First-principles data

Cd in solid solution in cubic TiRu (space group Pm3̄m, no. 221) (element-rich limits at μi = μi(pure element) or where a vacancy formation energy reaches zero, other compounds neglected) was studied in PBEsol on r2SCAN geometries (remark: the same calculation in r2SCAN missed its lab check; may not be converged with the cell's size; this route is in doubt), where its Ru-rich equilibrium activation enthalpy of diffusion via V_Ti, with its most stable site as the zero of energy equals 5.08 eV and its Q (V_Ti mechanism, equilibrium, Ti-rich, from the most stable site) equals 7.60 eV.
Within RPBE on r2SCAN geometries, Hf in solid solution in hexagonal pentatitanium trisilicide (space group P6₃/mcm, no. 193) (element-rich limits at μi = μi(pure element) or where a vacancy formation energy reaches zero, other compounds neglected) (remark: the same calculation in r2SCAN missed its lab check; this route is in doubt) is found to have a Q (V_Ti mechanism, equilibrium, Ti-rich, from the most stable site) of 5.38 eV and a Si-rich equilibrium activation enthalpy of diffusion via V_Ti, with its most stable site as the zero of energy of 4.18 eV.
Hf in solid solution in tetragonal dititanium nitride (space group P4₂/mnm, no. 136) (element-rich limits at μi = μi(pure element) or where a vacancy formation energy reaches zero, other compounds neglected) was studied in RPBE on r2SCAN geometries (remark: the same calculation in r2SCAN missed its lab check), where its Q (V_Ti mechanism, equilibrium, Ti-rich, from the most stable site) equals 5.58 eV and its N-rich equilibrium activation enthalpy of diffusion via V_Ti, with its most stable site as the zero of energy equals 3.80 eV.
Sb in solid solution in cubic titanium nitride (space group Fm3̄m, no. 225) (element-rich limits at μi = μi(pure element) or where a vacancy formation energy reaches zero, other compounds neglected) was studied in r²SCAN (remark: this method missed its lab check), where its Q (V_Ti mechanism, equilibrium, Ti-rich, from the most stable site) equals 5.60 eV, its Ti-rich equilibrium activation enthalpy of diffusion via V_N, with its most stable site as the zero of energy equals 3.67 eV, its N-rich equilibrium activation enthalpy of diffusion via V_Ti, with its most stable site as the zero of energy equals 3.39 eV and its Q (V_N mechanism, equilibrium, N-rich, from the most stable site) equals 10.32 eV.